Calculated properties

- Y₂PtAg (Amm2, No. 38): DFT-LDA (remark: doubtful: it includes the strain energy of another functional's geometry) formation energy -0.8 eV per atom
- ordered K₁.₅Na₀.₅S₂O₅ (Pm, No. 6): MACE-MPA-0+D3(BJ) (machine-learned potential) formation energy -1.8 eV per atom
- Ni₂AgAu (P2/m, No. 10): r²SCAN formation energy 0.2 eV per atom
- LaRu₂GeP (I4mm, No. 107): TM formation energy -0.9 eV per atom
- Ta2MoPd (Fm-3m): DFT-LDA formation energy -0.1 eV per atom
- AlSc₂Zr (P4/mmm, No. 123): r²SCAN formation energy -0.3 eV per atom
- MgAg2SnTe4 (I-4): GGA-PBEsol formation energy -0.3 eV per atom
- Li₂PbTe₃ (Imm2, No. 44): PET-OMat-S (machine-learned potential) formation energy -0.5 eV per atom